Simulation summary

compound & method & Si-Br bond length in the transition state (breaking bond) [angstrom] & rigid-slab imaginary frequency at the first-order saddle point, given as a positive number [1/cm] & q$_{Bader}$(ads) at the TS [e] & zero-point energy contribution to the forward activation barrier [eV] \\
\hline
the reaction SiH2Br* → SiH2* + Br* on Si-terminated Mo5Si3(110) & rev-vdW-DF2 & 2.73 & 90 & -0.45 & -0.03 \\